Within CCSD(T)//PBE0-D3(BJ), the gas-phase reaction SiCl3OC(CH3)(CHC(CH3)(O)) → SiCl3OC(CH3)(CHCO) + CH3 (remark: not checked against measurements) is found to have a reaction enthalpy at 298 K of 370.7 kJ/mol.
A Si dangling bond (backed by three Si, a centre of the Pb family) near the interface of SiO2/Si(111) interface (0.8 Å into the Si from interface 2) was studied in r²SCAN (remark: one site in one model; one charge is only metastable; the same calculation in HSE06 failed its lab check), where its transition level above valence band of Si (+1/0) equals -0.15 eV.
dissociation of adsorbed C2H6 into 2 adsorbed CH3 on Ir(111) was studied in harmonic transition-state theory on optB88-vdW//rev-vdW-DF2 (remark: the same calculation in rev-vdW-DF2 missed its lab check on barriers; only an estimate, as no saddle converged), where its log10 of the forward rate constant in s⁻¹ (200 °C) equals -8.1, its log10 of the forward rate constant in s⁻¹ (300 °C) equals -4.9, its log10 of the forward rate constant in s⁻¹ (400 °C) equals -2.7, its log10 of the backward rate constant in s⁻¹ (300 °C, per site at unit coverages) equals -5.0 and its log10 of the reaction probability per collision from the gas (300 °C) equals -16.4.
Within GGA-PBEsol, the band of the Ge-H stretch of GeH bonded to three Ge (one mode per cell) at the reacting site after the step O-H* + Hf(NMe2)4 → O-Hf(NMe2)3* + HNMe2 on Ge(100)-2×1 saturated with one OH and one H per dimer (OH groups aligned on one side of the row) (1.3 nm² cell) (remark: not checked against measurements; the product may have lower forms; rough, from few k-points) is found to have an infrared intensity (per cell, summed over both in-plane directions) of 34 km/mol.